DFT results

Formula, Symmetry, Theory, Remark, Result
SrPdH4, Immm, HSE06, without LO-TO splitting, highest Γ-point phonon frequency 1968 cm-1
Tl4As3Bi, P-43m, LDA, -, lowest zone-center optical phonon frequency (negative if imaginary) 19.08 cm-1